Simulation summary

initially bare Si0.5Ge0.5(100), with buckled dimers (p(2×2)), after adsorbing 9.8 F per nm², 1.23 nm^2 surface supercell | r2SCAN+rVV10 (remark: a rebuilt layer, which a real surface needn't reach; from a provisional projection; one random arrangement of the alloy) | mean F-Si ICOHP (added F bonded to 1 Si): -8.56 eV | mean F-Si bond order ICOBI (added F bonded to 1 Si): 0.68
wurtzite CoO(0001) with 5.7 bridging OH per nm² (a model of cobalt's native oxide), reaction H2 → H* + H*, 1.40 nm² cell | optB88-vdW//r2SCAN+rVV10 (remark: not checked against measurements; this method nearly closes the oxide's gap) | reaction energy (from the separated reactants to the adsorbed products): -0.18 eV
α-cristobalite SiO2(101) with 4.9 single silanols per nm², Si atom (in Cl2HSi; bonded to H and 2 Cl, and to O of the surface) of the adsorbed product of the step O-H* + SiHCl3 → O-SiHCl2* + HCl, coverage 0.61 per nm² | PBEsol ΔSCF on r2SCAN+rVV10 geometries (remark: its lab check passed, but had no case like this; the product may have lower forms) | core-level Si 2p3/2 binding energy (from the vacuum level of the adsorbate-free surface, calibrated to one measured line): 109.12 eV | core-level Si 2p3/2 binding-energy shift (relative to the substrate's own line): 0.72 eV
Si2=N• dangling bond near the Si$_{2}$N$_{2}$O/Si(001) interface, 4.6 Å into the amorphous Si2N2O from interface 1, total charge 0, reaction: N-H → bare N + H on a nearby anion | DFT-HSE06 (remark: one path at one site in one model; not checked against measurements) | forward barrier: 2.79 eV | reverse barrier: 0.82 eV | reaction energy (final less initial state): 1.98 eV
NH$_{2}$NH(ads) on Mo(110) precovered with cyclopentadienyl (Cp) groups at 1.7 per nm², cell cross-section 1.75 nm^2 | optB88-vdW//rev-vdW-DF2 (remark: the same calculation in rev-vdW-DF2 missed its lab check on clean surfaces; the clean surface's cell may differ in width) | change in adsorption energy from the clean surface (positive if weaker): 0.24 eV
the gas-phase reaction SbH2(NHMe) → SbH + MeNH2 | ωB97M-V//PBE0-D3(BJ) (remark: not checked against measurements; the products need a change of spin) | activation enthalpy at 298 K (one step): 183.0 kJ/mol | Gibbs energy of activation at 298 K and 1 bar (one step): 183 kJ/mol | Gibbs energy of activation at 500 K and 1 bar (one step): 183 kJ/mol | Gibbs energy of activation at 700 K and 1 bar (one step): 184 kJ/mol
bare W(110), reaction [C2H6N]* + HfCl4 → Cl* + [C2H6N]HfCl3 at a full inhibitor layer of tris(dimethylamino)(methyl)silane (bound by SiMe(NMe2)3 → SiC5H15N2* + C2H6N*; 1.3 per nm²), 1.48 nm² cell | optB88-vdW//r2SCAN+rVV10 (remark: not checked against measurements; an unconfirmed saddle) | transition-state energy (relative to the separated reactants): 1.03 eV | activation barrier (from the adsorbed state): 1.60 eV
clean a-InGaZnO$_{4}$ slab, N atom (bonded to 2 C and Hf) of intact adsorbed HfCp(NMe2)3, surface coverage 0.86 nm⁻² | r2SCAN ΔSCF on r2SCAN+rVV10 geometries (remark: not checked against measurements; one small patch, and a learned potential made the glass) | core-level N 1s binding-energy shift (relative to N bonded to 2 C and Hf in gaseous HfCp(NMe2)3): 0.56 eV | initial-state part of the N 1s shift (relative to N bonded to 2 C and Hf in gaseous HfCp(NMe2)3): 1.60 eV | final-state (screening) part of the N 1s shift (relative to N bonded to 2 C and Hf in gaseous HfCp(NMe2)3): -1.04 eV